Computed values

- ordered Sr0.25Ba0.75Au (space group P3m1), in the SrCa3Au4 lattice: DFT (LDA) density of states within about 0.2 eV of the Fermi energy 0.679 states/eV per atom
- FeIr2Ga3 (space group P4/mmm), in the FeCo2Ga3 lattice: WC density of states within about 0.2 eV of the Fermi energy 0.270 states/eV per atom
- PdCd (space group Pm-3m): DFT-PBEsol density of states within about 0.2 eV of the Fermi energy 0.398 states/eV per atom
- InB3NP3 (space group Pm), under 6 GPa pressure: LAK density of states within about 0.2 eV of the Fermi energy 0.171 states/eV per atom
- LaNi2AsN (space group Cmcm), +4.5% shear strain between [001] and [010]: LAK density of states within about 0.2 eV of the Fermi energy 0.648 states/eV per atom
- Ti6CrSb2 (space group Amm2), under 9 GPa pressure: DFT-PBEsol (remark: doubtful: the average over energy may be far from the value at the Fermi level itself, and can even change the other way) density of states within about 0.2 eV of the Fermi energy 1.065 states/eV per atom
- Rh7Zn (space group Fm-3m): BLYP density of states within about 0.2 eV of the Fermi energy 1.163 states/eV per atom
- La2PdMgSb2O2 (space group P-4m2): BLYP density of states within about 0.2 eV of the Fermi energy 0.335 states/eV per atom
- CrAg3Te4 (space group P-43m): DFT-r2SCAN density of states within about 0.2 eV of the Fermi energy 0.483 states/eV per atom, spin polarisation in the vicinity of the Fermi level 29.43 %, largest local spin magnetic moment μ_spin 2.458 Bohr magnetons
- Hf2CTe (space group P63/mmc): DFT (LDA) density of states within about 0.2 eV of the Fermi energy 0.205 states/eV per atom
- SnIn2GeP4 (space group Fmm2): rMS-RPBEl density of states within about 0.2 eV of the Fermi energy 0.101 states/eV per atom
- RuPt2Ni2Ga5 (space group P4mm), under 4 GPa pressure: MVS density of states within about 0.2 eV of the Fermi energy 0.355 states/eV per atom